Computed values

Task: estimate the RPBE result for helium interstitial at an edge dislocation with Burgers vector b = 1/2⟨110⟩ in nickel (Ni) in Fm-3m (Burgers vector 1/2⟨110⟩, line along ⟨112⟩, glide plane (111), one defect per 8.7 Å of line).
Answer: distance between He and its closest neighboring atom at the core 1.72 Å, Löwdin Q(He), core site 0.08 e, core-centre distance of the minimum-energy site 2.4 Å and excess Voronoi cell volume at its preferred segregation site in the solute-free core 4.3 %

Task: estimate the DFT (r2SCAN) result for He interstitial at the Lomer dislocation in carbon (C) in Fd-3m (Burgers vector 1/2⟨110⟩, line along ⟨110⟩, glide plane (001), core structure: 5/7 ring, one defect per 10.1 Å of line) (remark: the crystal between the cell's cores is strongly sheared).
Answer: nearest-neighbor distance of He in bulk, q = 0 1.60 Å, q_Löwdin(He), bulk, defect charge 0 0.12 e and defect-induced volume change upon relaxation in the bulk, charge 0 4.3 Å3